| Crystal | Symmetry | Functional | Fermi-level density of states [per eV per atom] |
|---|---|---|---|
| Pu2Ni17 | P6_3/mmc | r²SCAN | 1.36 |
| TiP-type ZrAs | P6_3/mmc | r²SCAN | 0.34 |